DFT results

When the reaction CO2* → CO* + O* on Ru(0001) precovered with 9.8 CO per nm² (1.02 nm² cell) is calculated with harmonic transition-state theory on r2SCAN+rVV10//rev-vdW-DF2 (remark: the same calculation in rev-vdW-DF2 missed its lab check on clean surfaces' barriers; the barrier may be too high, as the path starts above the reactants' lowest state), the log10 of the rate constant of the forward reaction in s⁻¹ at 200 °C is 3.5, the log10 of the rate constant of the forward reaction in s⁻¹ at 300 °C is 4.9, the log10 of the rate constant of the forward reaction in s⁻¹ at 400 °C is 5.9 and the log₁₀(k_−1/s⁻¹), reverse step, per site with θ = 1 for each reacting adsorbate, T = 300 °C is 0.4. We ran r2SCAN ΔSCF on an In atom (neighbours O at 2.05, 2.14, 2.16, 2.19, 2.22 and 2.24 Å; nearest metal Ga at 2.91 Å; 3.42 Å from the defect) at an O vacancy (charge +2; the missing O was bonded to 1 In and 2 Ga; nearest metals Ga at 1.8 Å, In at 2.3 Å, Ga at 2.7 Å, Ga at 2.8 Å and In at 3.2 Å) in amorphous oxide of In and Ga in the atomic ratio 1:1 (remark: not checked against measurements; a learned potential made the glass; includes a lasting rearrangement of the glass; without the cell's charged background, about 0.2 eV higher per unit of positive charge) and found that its In 3d core-level binding energy shift relative to the In average in the defect-free film is -0.64 eV.